Simulation summary

Formula, Symmetry, System, Method, Remark, Result
L12 LuAl3, -, "+2% biaxial strain in the (001) plane, other dimensions held", GGA-PBE, without LO-TO splitting, highest Γ-point phonon frequency 268 cm⁻¹
monoclinic LaScSi2O7, "C2, no. 5", -, vdW-DF-cx, -, electron effective mass 2.06 m0